According to r2SCAN, HfV4Mo (space group F-43m, cubic) has a Bader partial charge averaged over Hf sites of 1.20 e, a Bader partial charge averaged over V sites of -0.11 e and a Bader partial charge averaged over Mo sites of -0.75 e.